According to RPBE on r2SCAN+rVV10 geometries, a polar orthorhombic Hf0.5Zr0.5O2(111) thin film (space group Pca2_1) with rhodium (111) top and bottom electrodes shorted together (6 cation planes thick, ordered alloy, fcc Rh strained to fit the film, abrupt single-domain model, polarization counted from cubic fluorite, with 1/2 O added and 1/2 H added for each outermost cation at its top interface) (remark: not checked against measurements) has a difference in average electron barrier height of the two interfaces (polarization up minus down) of 0.09 eV and a net energy change on reversing the polarization from down to up of -0.09 J/m2.
At the r2SCAN+rVV10 level, a polar orthorhombic Hf0.5Zr0.5O2(111) thin film (space group Pca2_1) with platinum (111) top and bottom electrodes shorted together (6 cation planes thick, ordered alloy, fcc Pt strained to fit the film, abrupt single-domain model, polarization counted from cubic fluorite, with 1/2 O added for each outermost cation at its top interface) (remark: not checked against measurements; an electrode reconstructed) shows a difference in average electron barrier height of the two interfaces (polarization up minus down) of 0.31 eV, a net energy change on reversing the polarization from down to up of -0.67 J/m2 and a top-electrode bias that makes the up and down polarization states degenerate, to first order of 0.97 V.
At the PBEsol on r2SCAN+rVV10 geometries level, a shorted capacitor of polar (Pca21) HfO2 (001) between Mo(110) electrodes (8 cation planes thick, bcc Mo strained to fit the film, abrupt single-domain model, polarization counted from cubic fluorite, with 1 O removed for each outermost cation at its top interface) (remark: not checked against measurements) shows a difference in average electron barrier height of the two interfaces (polarization up minus down) of -0.75 eV.
At the r2SCAN+rVV10 level, a RuAl/Hf0.5Zr0.5O2/RuAl capacitor (polar Pca2_1 (001) film, (110) electrodes, short-circuited) (8 cation planes thick, ordered alloy, CsCl-type RuAl strained to fit the film, abrupt single-domain model, polarization counted from cubic fluorite, with 1/2 O removed for each outermost cation at its top interface) (remark: not checked against measurements) shows a difference in average electron barrier height of the two interfaces (polarization up minus down) of 0.05 eV, a net energy change on reversing the polarization from down to up of 0.14 J/m2 and a top-electrode bias that makes the up and down polarization states degenerate, to first order of -0.12 V.
At the TASK on r2SCAN+rVV10 geometries level, a zero-bias junction of FE Hf0.5Zr0.5O2(001) (Pca2_1) with Ti-terminated TiN(111) on both sides (8 cation planes thick, ordered alloy, rock-salt TiN strained to fit the film, abrupt single-domain model, polarization counted from cubic fluorite, with Nb in place of all the outermost cations and 1/2 O added for each outermost cation at its top interface) (remark: not checked against measurements) shows a difference in average electron barrier height of the two interfaces (polarization up minus down) of 0.22 eV.
At the RPBE on r2SCAN+rVV10 geometries level, a zero-bias junction of FE HfO2(001) (Pca2_1) with Ti-terminated TiN(111) on both sides (8 cation planes thick, rock-salt TiN strained to fit the film, abrupt single-domain model, polarization counted from cubic fluorite, with 1/2 O removed and 1/2 N added for each outermost cation at its top interface) (remark: not checked against measurements; a band edge is near the Fermi level in r2SCAN+rVV10, so carriers may spill into the film; electrons in the film probably pin an interface's barrier) shows a difference in average electron barrier height of the two interfaces (polarization up minus down) of -0.72 eV.
According to PBEsol on r2SCAN+rVV10 geometries, a shorted FeCAP made of (001)-oriented Pca21 Hf0.5Zr0.5O2 and W(110) electrodes (8 cation planes thick, ordered alloy, bcc W strained to fit the film, abrupt single-domain model, polarization counted from cubic fluorite, with 1/2 O added and 1/2 H added for each outermost cation at its top interface) (remark: not checked against measurements) has a difference in average electron barrier height of the two interfaces (polarization up minus down) of -0.17 eV.
At the r2SCAN+rVV10 level, a shorted capacitor of polar (Pca21) Hf0.5Zr0.5O2 (001) between Mo(110) electrodes (8 cation planes thick, ordered alloy, bcc Mo strained to fit the film, single domain, polarization counted from cubic fluorite, with Ge in place of all the outermost cations at its top interface) (remark: not checked against measurements; an interface reacted) shows a difference in average electron barrier height of the two interfaces (polarization up minus down) of -0.81 eV, a net energy change on reversing the polarization from down to up of -0.29 J/m2 and a top-electrode bias that makes the up and down polarization states degenerate, to first order of 0.34 V.
According to LDA on r2SCAN+rVV10 geometries, a metal–ferroelectric–metal stack (P4mm PbZr0.5Ti0.5O3 (001) film, CoAl (001) electrodes with Co termination, short-circuited) (16 cation planes thick, ending in (Zr,Ti)O2 below and PbO above, ordered alloy, CsCl-type CoAl strained to fit the film, abrupt single-domain model) (remark: not checked against measurements; sensitive to spin; a band edge may be pinned at the Fermi level; a band edge is near the Fermi level in r2SCAN+rVV10, so carriers may spill into the film) has a difference in average electron barrier height of the two interfaces (polarization up minus down) of 0.05 eV.
According to TASK on r2SCAN+rVV10 geometries, a short-circuited Pt(111)/wurtzite AlN(0001)/Pt(111) capacitor (8 cation planes thick, fcc Pt strained to fit the film, abrupt single-domain model, with 1/3 N added for each outermost cation at its top interface) (remark: not checked against measurements; an electrode reconstructed) has a difference in average electron barrier height of the two interfaces (polarization up minus down) of 0.20 eV.
At the LDA on r2SCAN+rVV10 geometries level, wurtzite Al0.67Sc0.33N(0001) sandwiched between short-circuited Ru(0001) electrodes (8 cation planes thick, ordered alloy with zigzag chains of the rarer cation, hcp Ru strained to fit the film, abrupt single-domain model, with 1/3 N added for each outermost cation at its top interface) (remark: not checked against measurements) shows a difference in average electron barrier height of the two interfaces (polarization up minus down) of -0.17 eV and a net energy change on reversing the polarization from down to up of -1.10 J/m2.
According to TASK on r2SCAN+rVV10 geometries, a shorted capacitor of wurtzite Al0.67Sc0.33N (0001) between Ti-ended TiN(111) electrodes (8 cation planes thick, ordered alloy with zigzag chains of the rarer cation, rock-salt TiN strained to fit the film, abrupt single-domain model, with 1/3 N removed and 1/3 O added for each outermost cation at its top interface) (remark: not checked against measurements; the electrode is strained by up to 5.6%) has a difference in average electron barrier height of the two interfaces (polarization up minus down) of -0.45 eV.
At the LDA on r2SCAN+rVV10 geometries level, a shorted FeCAP made of (111)-oriented Pca21 HfO2 and Ru(0001) electrodes (6 cation planes thick, hcp Ru strained to fit the film, abrupt single-domain model, polarization counted from cubic fluorite, with 1/2 O added and 1/2 H added for each outermost cation at its top interface) (remark: not checked against measurements) shows a difference in average electron barrier height of the two interfaces (polarization up minus down) of -0.16 eV and a net energy change on reversing the polarization from down to up of -0.31 J/m2.
According to RPBE on r2SCAN+rVV10 geometries, a metal–ferroelectric–metal stack (P4mm PbZr0.5Ti0.5O3 (001) film, IrAl (001) electrodes with Ir termination, short-circuited) (16 cation planes thick, ending in (Zr,Ti)O2 below and PbO above, ordered alloy, CsCl-type IrAl strained to fit the film, abrupt single-domain model) (remark: not checked against measurements; the electrode is strained by up to 5.7%; sensitive to the k-mesh; carriers spilled into the film in r2SCAN+rVV10, so barriers and fields reflect a pinned band edge, not the interface) has a difference in average electron barrier height of the two interfaces (polarization up minus down) of 0.58 eV.
At the LDA on r2SCAN+rVV10 geometries level, a shorted capacitor of wurtzite Al0.67Sc0.33N (0001) between Mo(110) electrodes (8 cation planes thick, ordered alloy with zigzag chains of the rarer cation, bcc Mo strained to fit the film, abrupt single-domain model, with 1/3 N added for each outermost cation at its top interface) (remark: not checked against measurements; an electrode reconstructed) shows a difference in average electron barrier height of the two interfaces (polarization up minus down) of 0.02 eV and a net energy change on reversing the polarization from down to up of -0.44 J/m2.
According to r2SCAN+rVV10, a shorted FeCAP made of (001)-oriented Pca21 ZrO2 and W(110) electrodes (8 cation planes thick, bcc W strained to fit the film, abrupt single-domain model, polarization counted from cubic fluorite, with 1/2 H added for each outermost cation at its top interface) (remark: not checked against measurements) has a difference in average electron barrier height of the two interfaces (polarization up minus down) of -0.09 eV, a net energy change on reversing the polarization from down to up of -0.11 J/m2 and a top-electrode bias that makes the up and down polarization states degenerate, to first order of 0.09 V.